| compound | space group | case | functional | average volume per atom [Å3/atom] |
|---|---|---|---|---|
| TaNb2Cr2Mo | Cmmm | -2.4% biaxial strain in the (010) plane | PBEsol | 14.7 |